Calculated properties

| formula | symmetry | theory | remark | result |
|---|---|---|---|---|
| Ca2AgSi2 | C2/m | DFT (r2SCAN) | metallic, and in good metals electrons carry most of the heat | bulk-to-shear modulus ratio 1.46; P-wave velocity V$_{P}$ 5.56 km s⁻¹; shear wave velocity 3.33 km s⁻¹; average speed of sound 3.68 km s⁻¹; Debye temperature 391 K; minimum phonon thermal conductivity 0.86 W/m-K |
| PtIrMoNb | Pmmm, orthorhombic | DFT (r2SCAN) | - | unscreened Drude plasma energy 6.47 eV; lowest plasmon energy ħω_pl 13.38 eV; solar energy absorption of an opaque layer 37 %; light transmittance τ$_{v}$ of a 10 nm layer 12 %; spectral width of the hyperbolic regime 0.00 eV; average imaginary part of the interband relative permittivity (800–2500 nm) 31 |
| Sr4P | Pm-3m | r²SCAN+rVV10 | - | formation energy per atom -0.55 eV per atom |
| PuAc$_{3}$Rb$_{3}$S$_{8}$ | R$\bar{3}$m, rhombohedral | r²SCAN+rVV10 | - | 4p-projected electron count per Rb site in the occupied bands 6.0; VBM-referenced center of mass of the occupied Rb 4p partial DOS -10.11 eV; 6d-projected electron count per Ac site in the occupied bands 1.7; 5f-projected electron count per Ac site in the occupied bands 0.5; VBM-referenced center of mass of the occupied Ac 5f partial DOS -2.34 eV; 6d-projected electron count per Pu site in the occupied bands 2.4 |
| In$_{3}$MgSr | I$\bar{4}$m2, tetragonal | DFT (r2SCAN) | - | average net Bader charge per Sr atom 1.39 e; average net Bader charge per Mg atom 1.41 e; average net Bader charge per In atom -0.93 e |
| SnZnCaSr | F$\bar{4}$3m, cubic | DFT (r2SCAN) | - | average net Bader charge per Sr atom 1.29 e; average net Bader charge per Ca atom 1.34 e; average net Bader charge per Zn atom -0.74 e; average net Bader charge per Sn atom -1.89 e |
| Pd$_{3}$Ta$_{4}$S$_{16}$ | C2/m, monoclinic | r²SCAN+rVV10 | - | 4d-projected electron count per Pd site in the occupied bands 8.6; occupied Pd 4d band center relative to the Fermi level -4.43 eV; 5d-projected electron count per Ta site in the occupied bands 3.6; 3p-projected electron count per S site in the occupied bands 4.4; occupied S 3p band center relative to the Fermi level -3.64 eV |
| HfPbGe$_{2}$O$_{7}$ | C2, monoclinic | DFT (r2SCAN) | - | volume 13.9 Å³ per atom |